First-principles data

the gas-phase dissociative electron attachment e⁻ + Ga(NH2)3 → Ga(NH2)2⁻ + NH2 / B2GP-PLYP-D3(BJ)//ωB97X-D3(BJ) (remark: not checked against measurements) / thermodynamic threshold (T = 0 K) 2.40 eV
gas-phase dissociative ionization e⁻ + Ta(NtBu)(NH2) → Ta(NH2)⁺ + NtBu + 2 e⁻ / B2GP-PLYP-D3(BJ)//ωB97X-D3(BJ) (remark: not checked against measurements; spin-contaminated; a ground state's spin is unsure) / thermodynamic threshold (T = 0 K) 13.04 eV
F⁻ + WF$_2$(OH)⁺ ion-pair channel of gas-phase WF$_3$(OH) under electron impact / ωB97M-V//ωB97X-D3(BJ) (remark: not checked against measurements; a ground state's spin is unsure; spin-contaminated) / thermodynamic threshold (T = 0 K) 9.81 eV
O⁻ + NbCl$_3$⁺ ion-pair channel of gas-phase NbOCl$_3$ under electron impact / r2SCAN-D4//ωB97X-D3(BJ) (remark: not checked against measurements) / thermodynamic threshold (T = 0 K) 14.04 eV
the gas-phase ion-pair formation e⁻ + W(NtBu) → W⁻ + NtBu⁺ (rearranged) + e⁻ / CCSD(T)//ωB97X-D3(BJ) (remark: not checked against measurements; some of this molecule's thresholds have a large triples correction) / thermodynamic threshold (T = 0 K) 10.62 eV
dissociative electron capture by gaseous IrOBr$_3$ to give IrBr$_3$⁻ and atomic oxygen / PBE0-D3(BJ)//ωB97X-D3(BJ) (remark: not checked against measurements; a ground state's spin is unsure) / thermodynamic threshold (T = 0 K) 0.65 eV
the gas-phase dissociative ionization e⁻ + Bi(vinyl) → Bi⁺ + C2H3 + 2 e⁻ / B2GP-PLYP-D3(BJ)//ωB97X-D3(BJ) (remark: not checked against measurements; an atom's spin-orbit lowering may be too small) / thermodynamic threshold (T = 0 K) 9.39 eV
gas-phase dissociative electron attachment e⁻ + NiCl2(NHMe2) → NiCl2⁻ + HNMe2 / r2SCAN-D4//ωB97X-D3(BJ) (remark: not checked against measurements) / thermodynamic threshold (T = 0 K) -1.21 eV
dissociative electron capture by gaseous InH$_3$ to give InH$_2$⁻ and atomic hydrogen / ωB97M-V//ωB97X-D3(BJ) (remark: not checked against measurements) / thermodynamic threshold (T = 0 K) 1.71 eV
the gas-phase dissociative ionization e⁻ + SeMe(iPr) → SeMe + iPr⁺ + 2 e⁻ / ωB97M-V//ωB97X-D3(BJ) (remark: not checked against measurements) / thermodynamic threshold (T = 0 K) 9.70 eV
the gas-phase ion-pair formation e⁻ + Mo(NtBu)2Br → Mo(NtBu)Br⁻ + NtBu⁺ (rearranged) + e⁻ / PBE0-D3(BJ)//ωB97X-D3(BJ) (remark: not checked against measurements) / thermodynamic threshold (T = 0 K) 9.17 eV
the gas-phase dissociative electron attachment e⁻ + Zr(SiMe3)Cl3 → Zr(SiMe3)Cl2⁻ + Cl / B2GP-PLYP-D3(BJ)//ωB97X-D3(BJ) (remark: not checked against measurements) / thermodynamic threshold (T = 0 K) 3.84 eV
dissociative electron capture by gaseous ScCl$_2$I to give ScClI⁻ and atomic chlorine / ωB97M-V//ωB97X-D3(BJ) (remark: not checked against measurements) / thermodynamic threshold (T = 0 K) 3.35 eV
dissociative electron attachment to gas-phase HfH$_3$(SH) forming SH⁻ and HfH$_3$ / B2GP-PLYP-D3(BJ)//ωB97X-D3(BJ) (remark: not checked against measurements) / thermodynamic threshold (T = 0 K) 2.20 eV
the gas-phase ion-pair formation e⁻ + CHI → CI⁺ + H⁻ + e⁻ / ωB97M-V//ωB97X-D3(BJ) (remark: not checked against measurements; a ground state's spin is unsure) / thermodynamic threshold (T = 0 K) 11.30 eV
the gas-phase dissociative ionization e⁻ + CH3C≡CH → CH3CC + H⁺ + 2 e⁻, parent molecule: propyne / B2GP-PLYP-D3(BJ)//ωB97X-D3(BJ) (remark: this method's mean absolute error is over its lab check's limit) / thermodynamic threshold (T = 0 K) 19.32 eV
the gas-phase dissociative ionization e⁻ + C4F10 → CF3CFCF2CF3 + F⁺ + 2 e⁻, parent molecule: decafluorobutane / r2SCAN-D4//ωB97X-D3(BJ) / thermodynamic threshold (T = 0 K) 22.27 eV
gas-phase DEA channel CF$_3$COF + e⁻ → CF$_3$⁻ + FCO, parent molecule: trifluoroacetyl fluoride / r2SCAN-D4//ωB97X-D3(BJ) (remark: not checked against measurements) / thermodynamic threshold (T = 0 K) 2.05 eV
dissociative electron capture by gaseous RuOI$_2$ to give RuOI⁻ and atomic iodine / ωB97M-V//ωB97X-D3(BJ) (remark: not checked against measurements; unsure, as CCSD(T) disagrees; a ground state's spin is unsure) / thermodynamic threshold (T = 0 K) -0.41 eV
CF$_3$CF$_2$CF$_2$CF$_2$CF$_2$⁺ formation from gas-phase C$_5$F$_{12}$ (e⁻ + C$_5$F$_{12}$ → CF$_3$CF$_2$CF$_2$CF$_2$CF$_2$⁺ + F + 2e⁻), parent molecule: perfluoropentane / B2GP-PLYP-D3(BJ)//ωB97X-D3(BJ) (remark: this method's mean absolute error is over its lab check's limit) / thermodynamic threshold (T = 0 K) 14.10 eV
gas-phase dissociative electron attachment e⁻ + PH2(NEtMe) → PH2⁻ + NEtMe / PBE0-D3(BJ)//ωB97X-D3(BJ) (remark: not checked against measurements) / thermodynamic threshold (T = 0 K) 1.50 eV
gas-phase reaction e + B(CF$_3$) → CF$_3$⁺ + B + 2e / B2GP-PLYP-D3(BJ)//ωB97X-D3(BJ) (remark: not checked against measurements) / thermodynamic threshold (T = 0 K) 12.29 eV
the gas-phase dissociative electron attachment e⁻ + VO(OH) → V(OH)⁻ + O / r2SCAN-D4//ωB97X-D3(BJ) (remark: not checked against measurements) / thermodynamic threshold (T = 0 K) 5.91 eV
GeH$_2$(NH$_2$)⁺ formation from gas-phase GeH$_3$(NH$_2$) (e⁻ + GeH$_3$(NH$_2$) → GeH$_2$(NH$_2$)⁺ + H + 2e⁻) / CCSD(T)//ωB97X-D3(BJ) (remark: not checked against measurements) / thermodynamic threshold (T = 0 K) 10.28 eV
gas-phase electron-impact dissociative ionization e + CF$_2$BrCF$_2$Br → CF$_2$Br⁺ + CF$_2$Br + 2e, parent molecule: 1,2-dibromotetrafluoroethane / r2SCAN-D4//ωB97X-D3(BJ) / thermodynamic threshold (T = 0 K) 11.80 eV
gas-phase dissociative electron attachment e⁻ + IrCp(C4H6) → Ir(C4H6) + Cp⁻, ligand: butadiene / ωB97M-V//ωB97X-D3(BJ) (remark: not checked against measurements) / thermodynamic threshold (T = 0 K) 3.76 eV
gas-phase dissociative ionization e⁻ + SnH2(OMe2) → SnH2⁺ (as loosely held pieces) + Me2O + 2 e⁻ / ωB97M-V//ωB97X-D3(BJ) (remark: not checked against measurements) / thermodynamic threshold (T = 0 K) 8.36 eV
Cl⁻ formation from gaseous MoHCl$_2$ by electron-induced ion-pair dissociation, leaving a rearranged MoHCl⁺ fragment / r2SCAN-D4//ωB97X-D3(BJ) (remark: not checked against measurements) / thermodynamic threshold (T = 0 K) 8.78 eV
F⁻ + InI⁺ ion-pair channel of gas-phase InFI under electron impact / B2GP-PLYP-D3(BJ)//ωB97X-D3(BJ) (remark: not checked against measurements) / thermodynamic threshold (T = 0 K) 8.18 eV
gas-phase dissociative ionization e⁻ + SnMeF2 → SnF2⁺ + CH3 + 2 e⁻ / ωB97M-V//ωB97X-D3(BJ) (remark: not checked against measurements) / thermodynamic threshold (T = 0 K) 11.81 eV
gas-phase ion-pair formation e⁻ + SnCl2(NCMe) → SnCl2⁻ + MeCN⁺ + e⁻, NCMe: acetonitrile / CCSD(T)//ωB97X-D3(BJ) (remark: not checked against measurements) / thermodynamic threshold (T = 0 K) 11.14 eV
the gas-phase dissociative electron attachment e⁻ + CHClBr → CHBr⁻ + Cl / CCSD(T)//ωB97X-D3(BJ) (remark: not checked against measurements) / thermodynamic threshold (T = 0 K) 2.11 eV